Calculations on cubic TaBaO3 (Pm-3m) with TPSS yield a calculated electronic band gap of 0.0 eV.